Computed values

PbCuLa in P63mc was studied in DFT (r2SCAN), where its calculated band gap equals 0.00 eV. AlGaAcH in P3m1 was studied in hybrid DFT (HSE06), where its calculated band gap equals 0.27 eV. Within hybrid DFT (HSE06), thallium indium selenide in R-3m is found to have a calculated band gap of 0.51 eV. In the lab, TlInSe2 (I4/mcm) shows a band gap of 1.22 eV (single crystal, 300 K, indirect). Within DFT (r2SCAN), SrTeS3 in P212121 is found to have a calculated band gap of 2.66 eV.